{"compound": "Cu1 La1 Pt2 Zn1", "space_group": "I-4m2", "method": "r²SCAN", "CIELAB lightness L*": 74, "a* value": 2, "CIELAB b*": -2, "C* (CIELAB color)": 3}
{"compound": "Cu2 Pd3 Y2", "space_group": "C2/m", "method": "r²SCAN", "bandwidth of hyperbolic dispersion [eV]": 0.00, "average interband contribution to Im(ε) in the 800–2500 nm range": 45}
{"compound": "rhombohedral LaOF", "method": "r2SCAN shifted to the HSE06 gap", "optical absorption edge at 1 μm⁻¹ (direct transitions only) [eV]": 5.90, "computed blueshift of the absorption onset from the bandgap [eV]": 0.05, "optical absorption edge at 10 μm⁻¹ (direct transitions only) [eV]": 6.87, "direct absorption coefficient at 589 nm [per μm]": 0.00, "ideal solar conversion efficiency of a 0.5 micron thick PV cell without phonon-assisted absorption [%]": 0.0}
{"compound": "Cl2 Hg1 Sn1", "space_group": "R-3m", "method": "r2SCAN+rVV10", "mean Bader basin volume V_Bader of Hg [Å3]": 44.8, "mean Bader basin volume V_Bader of Sn [Å3]": 22.3, "mean Bader basin volume V_Bader of Cl [Å3]": 31.3}
{"compound": "Au3 La2 Y1", "space_group": "Cmmm", "method": "r²SCAN", "dNN(Y–Au) [Å]": 3.03, "dNN(La–Au) [Å]": 3.19}
{"compound": "At1 P1 Sr2", "space_group": "R-3m", "method": "r2SCAN+rVV10", "energy above the convex hull [meV per atom]": 0.0, "mass density [g/cm^3]": 4.89, "ΔEf with SOC [eV atom⁻¹]": -1.517}
{"compound": "CeOAt", "space_group": "P4/nmm", "method": "r2SCAN+rVV10", "Bader partial charge averaged over Ce sites [e]": 2.00, "Bader partial charge averaged over O sites [e]": -1.34, "Bader partial charge averaged over At sites [e]": -0.66}
{"compound": "Ni5 Sb2", "space_group": "C2/m", "method": "r²SCAN", "maximum ρλ over the transport axes [×10⁻¹⁶ Ω m²]": 12.3}